Simulation summary

1. the gas-phase reaction AlH2Cl → AlH2 + Cl: r2SCAN-D4//PBE0-D3(BJ) (remark: not checked against measurements) ΔH_rxn at 298 K 494.3 kJ/mol